CCSD(T)//PBE0-D3(BJ) gives the gas-phase reaction AsCl3 + H2O → AsCl2(OH) + HCl (remark: not checked against measurements; the barrier from the reactants' complex may be much higher) a one-step activation enthalpy at 298 K relative to the separated reactants of 70.6 kJ/mol. ωB97M(2)//PBE0-D3(BJ) predicts that the gas-phase reaction NbCl5 + NH3 → NbCl4(NH2) + HCl (remark: not checked against measurements; the barrier from the reactants' complex may be much higher) has a one-step activation enthalpy at 298 K relative to the separated reactants of 29.6 kJ/mol.